Formula	Symmetry	Case	Theory	Remark	Result
amorphous phase of In-Ga-Zn-O with 1:3:6 cation stoichiometry	-	O atom (bonded to 1 In, 1 Ga and 2 Zn; 2.77 Å from the defect) at interstitial H (charge +1; as a hydroxyl; nearest metals Zn at 2.5 Å, In at 2.5 Å, Zn at 2.8 Å, In at 2.8 Å and Zn at 2.8 Å)	r²SCAN	such values missed their lab check; a learned potential made the glass	¹⁷O quadrupolar coupling constant C_Q 2.97 MHz; EFG tensor asymmetry 0.69
ion-pair production in the gas phase (e + TaH2F2 → TaHF2⁺ + H⁻ + e)	-	-	PBE0-D3(BJ)//ωB97X-D3(BJ)	not checked against measurements	thermodynamic threshold energy at 0 K 10.51 eV
zirconium-doped R3m InGaZnO4 with a dopant concentration of 3.1×10²¹ cm⁻³ (25% of the indium sites)	-	Ga/Zn layer-ordered crystal, periodic neutral dopants, pristine r2SCAN cell, no SOC	TASK on r2SCAN geometries	not checked against measurements	valence-band shift ΔE_v relative to the undoped crystal, aligned at the host cores -0.029 eV; spectral weight P_Km(k) of the valence band edge state 98 %; zirconium character of the valence band edge 0.0 %; energy shift of the bottom of the conduction band on doping, with the cores of the host atoms lined up 0.067 eV; spectral weight P_Km(k) of the conduction band edge state 93 %; Zr character of the CBM 1.5 %
fluorinated α-Al2O3(0001), with 10.2 F per nm²	-	reaction AlBr* + F* + SiBr4(g) → AlBr2* + SiFBr3(g) at a top Al atom (originally bonded to 3 F and 3 O), in a rebuilt form of the surface, 1.37 nm² cell	RPBE//r2SCAN+rVV10	not checked against measurements; the starting site has a lower form; the surface has many rebuilt forms, and lower ones may exist	reaction energy of ligand uptake 0.00 eV
polar orthorhombic (Pca21) ZrO2 with N on 3.12% of the anion sites and H on 3.12% of the anion sites	-	Zr32O60N2H2 periodic cell, no epitaxial constraint, relaxed lattice	HSE06	not checked against measurements	polycrystalline bulk modulus in the Hill approximation 211 GPa; VRH shear modulus 106 GPa
T-phase (P42/nmc) HfO2 (100) film with 8 layers of metal ions and vacuum on both sides	-	reference cell for hkl: 3.6 × 3.6 × 5.2 Å, adsorbate loading per face: 1 HCl per 37 Å²	LDA on r2SCAN+rVV10 geometries	not checked against measurements; sensitive to the arrangement of H	size of the vacuum-level shift from one face to the other 0.00 eV
AlSc	Pm-3m	Cl_i, energetically preferred site, Cl with 2 Al and 4 Sc neighbors	r²SCAN	-	shortest Cl-Al interatomic distance 2.28 Å; shortest Cl-Sc interatomic distance 2.46 Å; distance between the Cl atom and the closest Al site of the perfect lattice 1.69 Å
nickel monosilicide (NiSi)	Pnma	vanadium incorporated on the Si sublattice	r2SCAN + defect scattering theory	not checked against measurements; it's magnetic in only some functionals	Tr(Δρ_0)/(3c) (c → 0) 18.0 μΩ cm per at.%; dilute-limit defect resistivity per at.% for current along a 14.7 μΩ cm per at.%; b-axis residual resistivity per atomic percent in the dilute limit 19.9 μΩ cm per at.%; dilute-limit defect resistivity per at.% for current along c 19.6 μΩ cm per at.%
amorphous In-Ga-Zn oxide (In:Ga:Zn = 2:1:2)	-	O atom (of a hydroxyl; neighbours Zn at 2.11 Å (which has 4 O), In at 2.28 Å (5 O), In at 2.48 Å (5 O); H at 0.982 Å; 0.98 Å from the defect) at interstitial H (charge +1; as a hydroxyl; nearest metals In at 2.5 Å, Zn at 2.7 Å, In at 2.8 Å, Ga at 2.9 Å and In at 3.1 Å), 1 eV broadening, energy scale calibrated to ZnO's measured peak	r2SCAN with a full core hole	such values missed their lab check; a learned potential made the glass	photon energy of the 5th of 5 absorption maxima at the oxygen K edge 546.9 eV
e + AlF3(THF) → AlF2(THF)⁻ + F (gas-phase dissociative attachment, anion as a weakly bound complex of fragments)	-	thf: tetrahydrofuran	r2SCAN-D4//ωB97X-D3(BJ)	not checked against measurements	thermodynamic threshold energy at 0 K 6.04 eV
C dangling bond (backed by three Si, a C adatom over a second-layer C) with added H near the interface of SiO2 on the polar faces of 4H-SiC (model 2)	-	0.4 Å into the amorphous SiO2 from interface 1, the Si face (0001) of 4H-SiC against SiO2	HSE06	one site in one model; one charge is only metastable; a lower structure may be missing; the defect moves or rebonds away from this site; this method missed its lab check	thermodynamic charge-state transition energy (+1/0) measured from the valence band top of 4H-SiC -0.07 eV
CoSi2	Fm-3m	fluorite-type structure, under a constant hydrostatic pressure of 8 GPa, in tension along [111], other stresses relaxed, stress and strain counted from the hydrostatic state	r²SCAN	the structure may change to another form before the highest stress	deformation enthalpy at 10% elongation 75.0 meV per atom; deformation enthalpy at 12.5% elongation 104.7 meV per atom; deformation enthalpy at 15% elongation 143.2 meV per atom; deformation enthalpy at 17.5% elongation 190.0 meV per atom; deformation enthalpy at 20% elongation 243.6 meV per atom; deformation enthalpy at 22.5% elongation 302.7 meV per atom
Ru(0001), with a quarter layer of O in hcp hollows (2×2)	-	N atom (in C2H6N; bonded to 2 C, and to 2 Ru of the surface) of the adsorbed product of the step Hf(NMe2)4 → Hf(NMe2)3* + NMe2*, coverage 0.99 per nm²	PBEsol ΔSCF on r2SCAN+rVV10 geometries	not checked against measurements; the product may have lower forms	N 1s core-level shift relative to N bonded to 2 C and Hf in gas-phase Hf(NMe2)4 (adsorbate-free surface's work function added) 0.99 eV
gas-phase dissociative electron attachment e⁻ + GeF(dmamp) → Ge(dmamp)⁻ (rearranged) + F	-	dmamp: 1-dimethylamino-2-methyl-2-propoxo	r2SCAN-D4//ωB97X-D3(BJ)	not checked against measurements	thermodynamic threshold energy at 0 K 5.43 eV
amorphous phase of In-Ga-Zn-O with 5:1:6 cation stoichiometry	-	Zn atom (bonded to 5 O; 3.70 Å from the defect) at an O vacancy (charge +2; the missing O was bonded to 1 In, 1 Ga and 2 Zn; nearest metals In at 2.2 Å, Zn at 2.6 Å, Zn at 2.8 Å, Ga at 2.9 Å and Zn at 3.0 Å)	LAK on r2SCAN geometries	such values missed their lab check; a learned potential made the glass; the structure isn't a minimum in HSE06	⁶⁷Zn quadrupole coupling constant (C_Q) 14.1 MHz
melt-quenched amorphous InGaZnO4 (quench rate 3 K/ps)	-	O atom (bonded to 1 In, 1 Ga and 1 Zn; to 2 In, 1 Ga and 1 Zn without the defect; 3.06 Å from the defect) at interstitial H (charge +1; as a hydroxyl; nearest metals Ga at 2.3 Å, In at 2.5 Å, In at 2.8 Å, In at 3.1 Å and Zn at 3.2 Å)	LAK on r2SCAN geometries	such values missed their lab check; a learned potential made the glass	¹⁷O quadrupolar coupling constant C_Q 3.54 MHz
a-InGaO (In:Ga = 1:1)	-	O atom (neighbours Ga at 1.80 Å (which has 4 O), In at 2.14 Å (6 O), In at 2.22 Å (6 O)), no defects, quench #4	LAK ΔSCF on r2SCAN geometries	not checked against measurements; a learned potential made the glass	O 1s chemical shift in binding energy, referenced to the average of all O sites in the defect-free film -0.64 eV
the aqueous cleavage of the Si-Cl bond of Si(SiH3)3-Cl (a cluster model of silicon after a halogen's etch) by HF	-	3 further explicit waters, etchant at 1 mol/L, associative path	ωB97M-V/C-PCM//B3LYP-D4	this method missed its lab check; the change with temperature is unreliable; rough, as its top isn't a saddle; a lower path may exist	base-10 logarithm of the per-bond Eyring rate in s⁻¹ at 80 °C and an etchant concentration of 1 mol L⁻¹ 2.1
monoclinic P21/c phase of HfO2 with 6.25 cat.% Y, a compensating O-vacancy site fraction of 1.56% and an uncompensated one of 1.56%	-	no applied stress, one SQS realization with cell contents Hf30Y2O62	PBEsol	not checked against measurements	mean strain-clamped static permittivity, electronic plus ionic 18.4; one third of the trace of the optical dielectric tensor 5.12; smallest principal component of the clamped static dielectric tensor 15.4; intermediate principal static dielectric constant at constant strain 19.1; largest principal static dielectric constant at fixed strain 20.8
half-Heusler MgPtSb	F-43m	-	r²SCAN	not checked against measurements	Sb p-state weight in the summed PDOS at E_F 53 %
nickel monoaluminide (NiAl)	Pm-3m	W_Ni	r2SCAN + defect scattering theory	not checked against measurements	specific residual resistivity (dilute limit) 14.5 μΩ cm per at.%
Si(100)-(2×1), with one Cl on each dimer atom	-	Cl atom (bonded to Si of the surface; Cl-surface Si 2.07 Å) of reacted Cl2 (split into 2 × Cl (on Si)), coverage 0.85 per nm²	r2SCAN ΔSCF on r2SCAN+rVV10 geometries	not checked against measurements; other products may be lower	Cl 2p3/2 XPS chemical shift referenced to the Cl-bonded Cl atom of gas-phase Cl2 -2.98 eV; initial-state Cl 2p3/2 CLS vs Cl bonded to Cl in Cl2(g) -0.22 eV; core-hole screening component of the Cl 2p3/2 XPS shift relative to Cl-bonded Cl in gaseous Cl2 -2.76 eV
single Mo atom on freestanding 1T-PtS2 monolayer with one S vacancy in the top S layer	-	-	r2SCAN+rVV10	not checked against measurements; a trap on the path costs more to leave; from below, a trap on the path costs more to leave; assumes that the spin changes freely; leaving the opening costs more	crossing barrier from the upper face to the lower face, with the landed adatom as initial state 1.85 eV; ΔE‡ for upward passage through the sheet, relative to the landing site on the lower face 1.28 eV
amorphous In-Ga-Zn oxide (In:Ga:Zn = 5:1:3)	-	O atom (bonded to 1 In, 1 Ga and 1 Zn; to 2 In, 1 Ga and 1 Zn without the defect; 1.54 Å from the defect) at interstitial H (charge -1; as a hydroxyl; nearest metals Ga at 2.4 Å, Ga at 2.6 Å, Zn at 2.6 Å, In at 2.7 Å and In at 2.8 Å)	r²SCAN	such values missed their lab check; a learned potential made the glass; it may ionize in a larger cell; metals trap two of the electrons, and in HSE06 such forms are almost never as stable as charge +1; includes a lasting rearrangement of the glass	¹⁷O quadrupolar coupling constant C_Q -2.92 MHz; EFG tensor asymmetry 0.60